Bi10 Se3 [R-3m, rhombohedral]; r2SCAN+rVV10; phonon MFP at 50% of cumulative κL at 300 K from the Boltzmann transport equation with r2SCAN 13.8 nm; four-phonon scattering rate of heat-carrying phonons normalized to their total rate at 300 K (Boltzmann equation, r2SCAN functional) 21.8 %
Ga2BiAs [I-42d]; r2SCAN+rVV10; phonon MFP at 50% of cumulative κL at 300 K from the Boltzmann transport equation with r2SCAN 307.7 nm; four-phonon scattering rate of heat-carrying phonons normalized to their total rate at 300 K (Boltzmann equation, r2SCAN functional) 10.3 %